First-principles data

HSE06 hybrid DFT gives ordered In0.75Ga0.25P (Pmm2) a volume of 24.3 Å³ per atom. MACE-MPA-0 (machine-learned potential) gives CrMn6Nb4V (I4/mmm) a volume of 13.6 Å³ per atom. DFT (PBEsol) predicts that CdMg4S4Se (I-4m2) has a volume of 23.7 Å³ per atom. PET-MAD-S 1.6 (machine-learned potential) predicts that CdHgSTe (Pmm2) (+0.8% biaxial strain in the (001) plane) has a volume of 30.3 Å³ per atom. PET-OMAD-S (machine-learned potential) predicts that Ti3W5 (Im-3m) has a volume of 15.5 Å³ per atom. vdW-DF-cx gives Hg2PbSe5Zn2 (I-4m2) a volume of 28.1 Å³ per atom. EAM (force field) gives AgCo2Ni3 (P4/mmm) (+0.75% biaxial strain in the (001) plane) a volume of 12.3 Å³ per atom. SevenNet-l3i5 (machine-learned potential) predicts that GaO6Y3 (Cmc2_1) (at 4 GPa) has a volume of 13.3 Å³ per atom. AM05 predicts that Fr2AuScBr2Cl4 (I4/mmm) has a volume of 34.0 Å³ per atom. SCAN+rVV10 predicts that F6LiRbTi (P312) has a volume of 15.4 Å³ per atom. DFT-LDA gives CdHfN2 (R-3m) a volume of 12.2 Å³ per atom. r2SCAN meta-GGA gives Zr2TiZn (P42/mmc) a volume of 19.2 Å³ per atom.